{"formula": "gallium(III) arsenide", "sg": "F-43m", "case": "Ga vacancy at the As-type core of the pure-edge Lomer dislocation, Burgers vector 1/2⟨110⟩, line along ⟨110⟩, glide plane (001), core structure: 5/7 ring, one defect per 16.0 Å of line", "xc": "r2SCAN", "remark": "this method missed its lab check in Si; includes the potential of a charged line, which depends on the cell; the crystal between the cell's cores is strongly sheared", "binding energy to the dislocation (positive if they attract, charge -1) [eV]": 1.91, "binding energy to the dislocation (positive if they attract, charge -2) [eV]": 1.56, "binding energy to the dislocation (positive if they attract, charge -3) [eV]": 2.01}
{"formula": "carborundum", "sg": "F-43m", "case": "Ga_Si substitutional defect at a 90° Shockley partial with Si core, Burgers vector 1/6⟨112⟩, line along ⟨110⟩, glide plane (111), core structure: glide set, with the double-period reconstruction, one defect per 12.3 Å of line", "xc": "r2SCAN", "remark": "this method missed its lab check in Si", "binding energy to the dislocation (positive if they attract, Fermi level at mid-gap, charge +1 at the core and -1 in the bulk) [eV]": 0.90, "binding energy to the dislocation (positive if they attract, charge 0) [eV]": 1.44, "binding energy to the dislocation (positive if they attract, charge -1) [eV]": 0.59}
{"formula": "elemental silicon", "sg": "Fd-3m", "case": "substitutional Zr on the Si site at the 90° Shockley partial dislocation, Burgers vector 1/6⟨112⟩, line along ⟨110⟩, glide plane (111), core structure: glide set, with the single-period reconstruction, one defect per 15.4 Å of line", "xc": "r2SCAN", "remark": "this method missed its lab check", "binding energy to the dislocation (positive if they attract, Fermi level 0.08 eV above the valence band) [eV]": 1.99, "binding energy to the dislocation (positive if they attract, Fermi level 0.59 eV above the valence band) [eV]": 1.99}